[r2SCAN+rVV10 on rescaled r2SCAN geometries] zirconium diboride (P6/mmm), F bound to the Zr vacancy, F neighboring 1 B, incl. Zr vacancy formation, μ_F from F2(g), μ_Zr from pure Zr (remark: not checked against measurements): solution energy E_sol excluding zero-point energy = 4.85 eV, E_sol incl. r2SCAN ZPE = 4.89 eV